First-principles data

compound & symmetry & theory & electron occupation of the 5d subshell per tantalum atom & normalized first moment of the occupied Ta 5d projected density of states about E$_{F}$ [eV] & electron occupation of the 4d subshell per molybdenum atom & normalized first moment of the occupied Mo 4d projected density of states about E$_{F}$ [eV] & electron occupation of the 5d subshell per iridium atom & normalized first moment of the occupied Ir 5d projected density of states about E$_{F}$ [eV] \\
\hline
TaMoIr$_{2}$ & I4/mmm & DFT-r2SCAN & 3.9 & -2.91 & 5.2 & -2.78 & 7.9 & -3.35 \\